Task: estimate the r²SCAN+rVV10 result for Rh_2 cluster on the clean Ti-terminated TiN(111) surface (lowest total energy among the structures sampled, no cluster-surface reaction) (remark: this method missed its lab check; the program warned about an electronic state; the slab's magnetism may be an artefact).
Answer: cluster binding energy per atom vs. separated adatoms on the surface (positive = bound) 0.10 eV, energy required to detach a single atom from the cluster onto the bare surface as an isolated adatom 0.20 eV, formation energy per metal atom (reference: bulk metal) -0.48 eV and E_b/n relative to isolated gas-phase atoms (positive = bound) 6.26 eV